Simulation summary

1. amorphous InGaZnO4 of low density (5.24 g/cm³), In atom (bonded to 4 O at 2.02 to 2.09 Å), defect-free, quenched sample 7: LAK on r2SCAN geometries (remark: such values missed their lab check, which had only other elements; a learned potential made the glass) ¹¹⁵In C_Q 275 MHz